r2SCAN run on Sb diffusion along the Σ11 (113)[1-10] symmetric tilt grain boundary in fcc Ir (remark: this method missed its lab check) finished: activation enthalpy of diffusion in the [1-10] direction, including any defect formation enthalpy = 2.48 eV, activation enthalpy of diffusion in the [33-2] direction, including any defect formation enthalpy = 3.65 eV, change in diffusion activation energy from bulk to boundary (direction of lowest activation energy) = -1.27 eV, ΔQ + E_seg for the direction of lowest activation energy, with ΔQ = Q_gb − Q_bulk = -1.90 eV
r²SCAN on r²SCAN+rVV10 geometries run on bare W(110) surface, surface W atom (bonded to H and 10 W; level with the adsorbate-free surface's top heavy atom; one of 4 alike) beside the adsorbed product of the step SiH3* → SiH2* + H* (earlier: SiH4 dissociates at its bond to H), adsorbate coverage of 0.88 per nm² (remark: the product may have lower forms) finished: ground-state Bader charge of W = 0.12 e, QTAIM charge of W in the presence of the core hole, including the hole's charge = -0.47 e, max–min spread in initial-state W 4f7/2 chemical shifts among like atoms = 0.12 eV
LC-ωPBE-D3(BJ)/SMD//B3LYP-D4 run on Ge(OH)3-SiH3 + NH4⁺/F⁻ (aqueous Ge–Si cleavage, SiGe cluster model), reactants plus 3 explicit H2O, preformed etchant complex conc. 1 M, associative mechanism (remark: this method missed its lab check) finished: reactant-complex free energy at 25 °C, referenced to the free reactants = 17.2 kJ mol⁻¹, free energy of the Ge–F bond-forming transition state TS1 relative to the isolated reactants at 25 °C = 31.0 kJ mol⁻¹, Gibbs free energy of the intermediate (adduct) relative to the separated reactants at 25 °C = 28.6 kJ mol⁻¹, ΔG(TS2, Ge–Si cleavage + H transfer) vs. separated reactants at 25 °C = 165.1 kJ mol⁻¹, ΔG(separated reactants → product complex) at 25 °C = 4.3 kJ mol⁻¹
DD-PBE0 on r²SCAN geometries run on K atom inserted into amorphous TeO2, q = 0, mean over supercells (remark: not checked against measurements; a learned potential made the glass; charge or spin leaves the guest in some cells; a lower path may be missing) finished: overall barrier to travel 10 Å from the most stable position = 1.89 eV
RPBE ΔSCF on r²SCAN+rVV10 geometries run on Mo(110) slab with a p(2×1) array of O adatoms in threefold-coordinated hollows (½ monolayer), O atom (in C9H21O3Ti; bonded to C and Ti; one of 2 alike) of reacted Ti(OiPr)4 (split into C9H21O3Ti (on Mo and O) and C3H7O (on Mo)), adsorbate coverage of 0.55 per nm² (remark: its lab check passed, but had no case like this; other products may be lower) finished: BE(O 1s) relative to the Fermi edge with single-line experimental calibration = 530.91 eV
LAK on r²SCAN geometries run on amorphous ternary oxide containing indium and zinc in a mole ratio of 1 to 2, Zn atom (bonded to 4 O; 1.72 Å from the defect) at an O vacancy (charge +2; the missing O was bonded to 2 In and 2 Zn; nearest metals Zn at 1.7 Å, In at 2.2 Å, In at 2.3 Å, Zn at 2.9 Å and Zn at 3.2 Å) (remark: such values missed their lab check; a learned potential made the glass) finished: ⁶⁷Zn quadrupole coupling constant (C_Q) = -13.8 MHz
rev-vdW-DF2 run on reaction Ni(CH2CHCH2)(Cp)* → Ni(cyclo[CCHCHCHCH])(CH2CHCH2)* + H* on Al/Ni-terminated NiAl(110) precovered with 5.3 CH3 per nm², surface cell area 0.94 nm² finished: C-H separation at the saddle point for the dissociating bond = 1.68 Å, abs(ν_imag) at the TS, rigid slab = 743 cm^-1, net Bader charge of the adsorbate at the transition state = -0.47 e, zero-point energy contribution to the forward activation barrier = -0.17 eV
r2SCAN run on cubic SiC (F-43m, #216), under uniaxial strain perpendicular to (100), in-plane lattice parameters fixed (remark: on a k-mesh that may miss the band edges) finished: calculated band-gap energy at 15% tensile elongation = 1.03 eV, calculated band-gap energy at 18% tensile elongation = 0.90 eV, calculated band-gap energy at 21% tensile elongation = 0.75 eV, calculated band-gap energy at 24% tensile elongation = 0.60 eV, calculated band-gap energy at 27% tensile elongation = 0.44 eV, calculated band-gap energy at 30% tensile elongation = 0.29 eV
r2SCAN run on a-In–Ga–Zn–O with cation ratio In:Ga:Zn = 1:3:2, Zn atom (bonded to 5 O; 3.79 Å from the defect) at an O vacancy holding one H (charge -1; as H on metal; the missing O was bonded to 2 In, 1 Ga and 1 Zn; nearest metals Ga at 2.1 Å, In at 2.2 Å, Zn at 2.2 Å, In at 2.4 Å and Zn at 3.2 Å) (remark: not checked against measurements; a learned potential made the glass; it may ionize in a larger cell; metals trap two of the electrons, and in HSE06 such forms are almost never as stable as charge +1; without the cell's charged background, about 0.2 eV higher per unit of positive charge; with the core hole its sign may differ) finished: initial-state Zn 1s core-level binding energy shift relative to the Zn average in the defect-free film = 0.12 eV, initial-state Zn 1s core-level shift (CLS) from the same atom's binding energy in the pristine structure = -0.02 eV
TASK on r²SCAN geometries run on ZnTe (F-43m) with a substitutional gallium concentration of 1.1×10²¹ cm⁻³ (6.25% of the zinc sublattice), periodic dopant array, charge state q = 0, cell fixed to the undoped r2SCAN+rVV10 lattice, no SOC (remark: not checked against measurements) finished: calculated average majority-spin in-gap impurity band energy relative to the VBM = 1.83 eV, calculated lowest energy of the dopant-induced majority-spin band in the gap, referenced to the top of the valence band = 1.52 eV, calculated highest energy of the dopant-induced gap band in the majority spin channel with respect to the VBM = 1.90 eV, fractional occupation of the majority-spin impurity band in the band gap = 100 %, in-gap IB weight on Ga (majority spin, ↑) = 31 %, fraction of the majority-spin in-gap impurity band localized on the nearest neighbors of Ga = 51 %
HISS + transition-state theory with a kT/h prefactor run on normal Si–Si bond in the vicinity of the Si(001)-SiO2 interface (model no. 3), 1.6 Å into the Si from interface 1, total charge 0, reaction: Si-Si + H2S → Si-SH + H-Si (remark: one path at one site in one model; an end point may not be fully relaxed; more than one step, with one saddle converged; the products have a lower arrangement; not checked against measurements) finished: log10 of the backward rate constant in s⁻¹, including ZPE correction, at 125 °C = -1.3, log10 of the backward rate constant in s⁻¹, including ZPE correction, at 400 °C = 4.7
optB88-vdW//rev-vdW-DF2 run on reaction SiH2Cl2* → SiH2Cl* + Cl* on Si-terminated NbSi2(10-12) precovered with 9.1 Cl per nm², surface cell area 1.53 nm² (remark: not checked against measurements; the surface itself rearranges; the layer rearranges into a lower form than its reference; an adsorbed state may be short-lived; it may split as it lands; the layer rearranges into a higher form than its reference, and a lower one may exist; the layer has a lower arrangement that the search missed; the search may have missed a lower arrangement of the layer; may include a further rebuilding of the surface) finished: ΔE_rxn (species adsorbed separately) = 0.06 eV